First-principles data

compound, case, method, remark, result
atomic I adsorbed on Si-terminated CoSi2(111) precovered with 0.7 iPr-dad per nm², "1.49 nm² cell, iPr-dad: 1,4-diisopropyl-1,4-diazabutadiene", RPBE//rev-vdW-DF2, the same calculation in rev-vdW-DF2 missed its lab check on clean surfaces, chemisorption or physisorption energy (negative if bound) -1.99 eV
nickel substituted for scandium at the coincidence-site-lattice (CSL) interface of Al₃Sc(111) and Ti(0001), "1 solute per 0.87 nm², 1:4 surface unit cell match, twist angle 0°, Ti strain -1.6% and -1.6%", r2SCAN, "this method missed its lab check; an idealized interface, with no sites tried inside the Ti; the conductor would break within itself first", "Rice-Wang embrittlement energy per solute atom, signed negative for embrittlers and positive for cohesion enhancers, solute ending up on the Al₃Sc fracture surface 0.59 eV; ΔW_sep (solute on the Al₃Sc fracture surface) 0.11 J m-2"
"amorphous multicomponent oxide with In, Ga and Zn cations in a mole ratio of 2:3:1", "O atom (bonded to 2 In and 1 Ga; 3.89 Å from the defect) at interstitial H (charge -1; as a hydroxyl; nearest metals Ga at 2.3 Å, Ga at 2.4 Å, In at 2.7 Å, In at 2.8 Å and In at 3.0 Å)", r2SCAN, "not checked against measurements; a learned potential made the glass; metals trap two of the electrons, and in HSE06 such forms are almost never as stable as charge +1; includes a lasting rearrangement of the glass; without the cell's charged background, about 0.2 eV higher per unit of positive charge; with the core hole its sign may differ", initial-state ΔBE(O 1s) vs. the O mean in the defect-free film -0.28 eV; defect-induced initial-state shift in the O 1s binding energy of the same atom 0.19 eV
GaN, "iron–indium defect pair (Fe_Ga–In_Ga), total spin moment of 5 μB in the 0 charge state and 4 μB in the -1 charge state, with a metastable structure in the -1 charge state", r2SCAN, one charge would lose its carrier to a band; such values missed their lab check, "lattice relaxation energy in charge state 0, starting from the relaxed structure of charge state -1 0.46 eV; HR factor, q = 0, starting at the q = -1 geometry 7.3; ħΩ (charge 0, 0/-1 configuration coordinate) 56 meV; lattice relaxation energy in charge state -1, starting from the relaxed structure of charge state 0 0.43 eV; HR factor, q = -1, starting at the q = 0 geometry 7.0; ħΩ (charge -1, 0/-1 configuration coordinate) 53 meV"
the reaction Ir(CH2CHCH2)3* → Ir(CH2CHCH2)2* + CH2CHCH2* on Ir(111) precovered with 5.6 NH per nm², 1.61 nm² cell, optB88-vdW//rev-vdW-DF2, "the same calculation in rev-vdW-DF2 missed its lab check on clean surfaces' barriers; the layer has a lower arrangement that the search missed; the search may have missed a lower arrangement of the layer; no saddle, and the path may rise further", "activation energy along the proposed path, from the adsorbed reactant 0.89 eV"
β-ZrF₄(100) slab with one ZrF₄ unit added, "ligand transfer F* + Si(CH3)4 → CH3* + SiF(CH3)3, which hands CH3 to the added Zr atom (originally bonded to 6 F), 1.54 nm² surface cell", transition-state theory on rev-vdW-DF2//r²SCAN+rVV10, r2SCAN+rVV10 missed its lab check on barriers; a lower path may exist, log10 of the kinetic constant in s⁻¹ for the adsorbed molecule passing over the barrier at 150 °C -5.9; log10 of the kinetic constant in s⁻¹ for the adsorbed molecule passing over the barrier at 250 °C -2.6; log10 of the kinetic constant in s⁻¹ for the adsorbed molecule passing over the barrier at 350 °C -0.4
polar orthorhombic (Pca21) Hf0.5Zr0.5O2 with La on 6.25% of the cation sites and H on 3.12% of the anion sites, "stress-free, one quasi-random Hf15Zr15La2O62H2 cell", r2SCAN, not checked against measurements, Hill-averaged bulk modulus 199 GPa; modulus of rigidity (Hill average) 103 GPa
"a-SiO₂ surface, F surface density 4.1 nm⁻²", "ligand transfer F* + GeCl4 → Cl* + GeFCl3, which hands Cl to a top Si atom (originally bonded to 3 O and 1 F), 1.45 nm² surface cell", r²SCAN+rVV10, "one patch of a glass that a learned potential made; the surface is metastable, as it has a lower form", net Bader charge on the reacting Si atom at the saddle point 3.31 e; net Bader charge on the reacting F atom at the saddle point -0.81 e; net Bader charge on the reacting Ge atom at the saddle point 2.06 e; net Bader charge on the reacting Cl atom at the saddle point -0.63 e
"fluorinated bixbyite Y2O3(111), with 3.1 F per nm²", "reaction Y(OCH3)3* → Y vacancy + Y(OCH3)3(g) at a top Y atom (originally bonded to 3 O and 3 F), 1.94 nm² cell", r²SCAN+rVV10, not checked against measurements, energy change on desorption of the etch product 8.79 eV
SiH₄* → SiH₃* + H* on Rh(111) with 2.5 Me-amd per nm², "1.57 nm² cell, Me-amd: N,N'-dimethylacetamidinate", rev-vdW-DF2, "this method missed its lab check on clean surfaces' barriers; a bond is so stretched that an adsorbate may be little more than its pieces; the path may rise further; only an estimate, as no saddle converged", transition-state energy relative to the separately adsorbed products 2.77 eV
"hydroxylated hexagonal La2O3(0001), with 10.0 OH per nm²", "reaction OH* + tBuOH → OtBu* + H2O (surface group's replacement), 1.20 nm² cell", ωB97M-V//r²SCAN+rVV10, not checked against measurements; no saddle was found; the barrier may be largely the molecule's release from another site; the product isn't quite the equation's, activation barrier relative to the adsorbed state 1.07 eV
In-Zn-O in the amorphous phase (In:Zn at. ratio 1:5), "O atom (bonded to 4 Zn; 3.10 Å from the defect) at interstitial H (charge +1; as a hydroxyl; nearest metals Zn at 2.3 Å, Zn at 2.4 Å, Zn at 2.5 Å, Zn at 2.5 Å and Zn at 2.8 Å)", HSE06 on r²SCAN geometries, "such values missed their lab check; a learned potential made the glass; the sign means little, as η is near 1", ¹⁷O C_Q -1.90 MHz
bare Au(111), "ordered monolayer of the carboxylic acid C7H5F9O2 (R-COOH → RCOO* + ½ H2, R = 1H,1H,2H,2H-perfluorohexyl), 3.43 molecules per nm², 1 per cell", optB88-vdW on rev-vdW-DF2 geometries, this kind of calculation missed its lab check; such changes were mostly too negative; noisy by about 0.05 eV; without the herringbone reconstruction, work function shift ΔΦ on coating 1.07 eV
"amorphous multicomponent oxide with In, Ga and Zn cations in a mole ratio of 1:4:1", "O atom (of a hydroxyl; neighbours Ga at 2.02 Å (which has 5 O), Zn at 2.04 Å (3 O), In at 2.29 Å (6 O); H at 0.974 Å; 0.97 Å from the defect) at interstitial H (charge -1; as a hydroxyl; nearest metals Zn at 2.3 Å, Ga at 2.3 Å, In at 2.5 Å, Ga at 2.8 Å and Ga at 3.0 Å)", r2SCAN, "such values missed their lab check; a learned potential made the glass; metals trap two of the electrons, and in HSE06 such forms are almost never as stable as charge +1", ¹⁷O C_Q -5.22 MHz; EFG asymmetry parameter η 0.17
bare α-Al2O3(0001), "Si atom (bonded to 2 H, and to O and Al of the surface) of intact adsorbed SiH2, coverage 0.73 per nm²", PBEsol ΔSCF on r²SCAN+rVV10 geometries, "not checked against measurements; at best metastable, as a reacted form is lower", Si 2p3/2 core-level shift with respect to Si bound to 2 H atoms in gaseous SiH₂ -3.02 eV
H/Si₀.₅Ge₀.₅(100)-(2×1) with two H per dimer (one on each atom), "band of the Ge-H stretch of GeH bonded to Ge and two Si (one mode per cell) at the reacting site before the step Si-H* + Hf(NEtMe)4 → Si-Hf(NEtMe)3* + HNEtMe, cell area 1.2 nm²", PBEsol, "not checked against measurements; one random arrangement of the alloy; rough, from few k-points", "absolute IR intensity A per cell (E ∥ surface, both directions summed) 25 km/mol"
protonolysis reaction In(CH₃)₃(g) + CH₃CH₂OH(g) → In(CH₃CH₂O)(CH₃)₂(g) + CH₄(g), -, transition-state theory with Eckart tunneling on CCSD(T)//ωB97X-D3(BJ), "the same calculation in ωB97M-V missed its lab check on rates; its basis overbinds saddles with such heavy atoms, so the barrier is probably too low", log10 of the bimolecular rate constant in cm³/(molecule·s) at 100 °C (high-pressure limit) -18.4; log10 of the bimolecular rate constant in cm³/(molecule·s) at 200 °C (high-pressure limit) -17.8; log10 of the bimolecular rate constant in cm³/(molecule·s) at 300 °C (high-pressure limit) -17.3; log10 of the bimolecular rate constant in cm³/(molecule·s) at 400 °C (high-pressure limit) -16.9
"amorphous multicomponent oxide with In, Ga and Zn cations in a mole ratio of 3:1:1", "O atom (bonded to 1 In and 3 Ga; 3.55 Å from the defect) at an O vacancy holding two H (charge +2; as one H on metal and a hydroxyl; the missing O was bonded to 2 In and 1 Ga; nearest metals Ga at 1.7 Å, In at 2.3 Å, In at 2.9 Å, In at 3.3 Å and Zn at 3.4 Å)", r2SCAN, such values missed their lab check; a learned potential made the glass; includes a lasting rearrangement of the glass, ¹⁷O C_Q -2.78 MHz; EFG asymmetry parameter η 0.54
N₂H₄(ads) on PF₃-precovered Ru(0001) with a PF₃ areal density of 2.9 × 10^14 cm⁻², surface cell area 1.02 nm², rev-vdW-DF2, this method missed its lab check on clean surfaces, chemisorption or physisorption energy (negative if bound) -2.03 eV; ΔΔE_ads vs. clean surface (positive = weaker binding) -0.30 eV
m-O₂Zr, "iridium incorporated on the zirconium sublattice, charge -2, spin 1/2, about C1 symmetry, nucleus: Zr with 7 O at 2.03 to 2.29 Å, 3.81 Å from the atom with the most spin", PBEsol on HSE06 geometries, hardly checked against measurements for such a metal; this charge is never the stable one; the isotropic part lacks core polarization, Zr-91 spin-dipolar hyperfine constant A_dip (A∥ = A_iso + 2A_dip) -0.67 MHz
"(100) surface of molybdenum, initially bare, with 7.6 sulfur atoms added per square nanometer", "recoil ejection of MoS from the surface, MoS incl. shared ligands, outward surface-normal recoil of 10.25 eV (one trajectory), 9 Mo-Mo, 3 Mo-S, 4 S-Mo surface bonds, Mo 1.25 Å below the top atom, 0.79 nm² cell, 0 K", r²SCAN molecular dynamics, -, outward normal displacement Δz of MoS at 14.51 fs 0.560 Å; outward normal displacement Δz of MoS at 29.52 fs 1.06 Å; outward normal displacement Δz of MoS at 45.95 fs 1.54 Å; outward normal displacement Δz of MoS at 64.47 fs 2.02 Å; outward normal displacement Δz of MoS at 86.5 fs 2.52 Å; outward normal displacement Δz of MoS at 111.7 fs 3.00 Å
"TaCl₅* + Al* → TaCl₄* + AlCl* on Al₃Ta(110) (Al termination, precovered with 17.2 Al per nm²)", surface cell area 1.4 nm², rev-vdW-DF2, this method missed its lab check on clean surfaces' barriers, "change in transition-state energy from the clean surface, with both energies relative to the gas 0.77 eV"
In-Zn-O in the amorphous phase (In:Zn at. ratio 5:1), "O atom (bonded to 3 In and 1 Zn; 2.93 Å from the defect) at interstitial H (charge -1; as H on metal; nearest metals In at 1.9 Å, In at 2.0 Å, Zn at 2.7 Å, In at 3.2 Å and In at 3.4 Å)", LAK on r²SCAN geometries, such values missed their lab check; a learned potential made the glass; usually not the lowest form at this charge, ¹⁷O C_Q 3.41 MHz
F-43m InSb containing 9.0×10²⁰ cm⁻³ of Be_In defects (6.25% of In sites), "neutral dopants in a periodic supercell, lattice constants fixed at the undoped r2SCAN+rVV10 values, without SOC", LAK on r²SCAN geometries, not checked against measurements, free-hole density normalized to the dopant density (p/N_dop) 1